DFT results

| crystal | symmetry | case | theory | remark | result |
|---|---|---|---|---|---|
| ordered Ta0.25Nb0.75Au2 | Immm | - | PBEsol | - | energy of formation -0.2 eV/atom |
| Ca3FeNb2O9 | P-3m1 | at 6 GPa | PBEsol | doubtful: the run may have ended in a false, metastable or unconverged electronic or spin state | net moment 0.3 μB/atom |
| titanium orthosilicate (TiSiO4) | Cmmm | - | LDA | - | lowest optical phonon at the zone centre (negative if imaginary) 107.8 cm⁻¹ |
| Ti3VS3Se5 | P3m1 | - | rev-vdW-DF2 | doubtful: the average over energy may be far from the value at the Fermi level itself, and can even change the other way | density of states within about 0.4 eV of the Fermi level 0.497 states/eV per atom |